DFT results

HSE06 on r2SCAN geometries predicts that the 36 In atoms in amorphous In-Ga-Zn oxide (In:Ga:Zn = 3:2:1) (defect-free, quenched sample 7) (remark: such values missed their lab check, which had only other elements; a learned potential made the glass) has a mean size of the quadrupole coupling C_Q of ¹¹⁵In (over all) of 206 MHz, a mean size of the quadrupole coupling C_Q of ¹¹⁵In (over the 13 bonded to 5 O) of 268 MHz and a mean size of the quadrupole coupling C_Q of ¹¹⁵In (over the 22 bonded to 6 O) of 171 MHz.
DFT-r2SCAN predicts that the 40 In atoms in amorphous 5:1:3 indium-gallium-zinc oxide (defect-free, quenched sample 5) (remark: such values missed their lab check, which had only other elements; a learned potential made the glass) has a mean size of the quadrupole coupling C_Q of ¹¹⁵In (over all) of 206 MHz, a mean size of the quadrupole coupling C_Q of ¹¹⁵In (over the 19 bonded to 5 O) of 242 MHz and a mean size of the quadrupole coupling C_Q of ¹¹⁵In (over the 19 bonded to 6 O) of 174 MHz.
HSE06 on r2SCAN geometries predicts that the 48 In atoms in a-In-Ga-O (cation ratio In:Ga = 2:1) (defect-free, quenched sample 3) (remark: such values missed their lab check, which had only other elements; a learned potential made the glass) has a mean size of the quadrupole coupling C_Q of ¹¹⁵In (over all) of 200 MHz, a mean size of the quadrupole coupling C_Q of ¹¹⁵In (over the 17 bonded to 5 O) of 237 MHz and a mean size of the quadrupole coupling C_Q of ¹¹⁵In (over the 30 bonded to 6 O) of 180 MHz.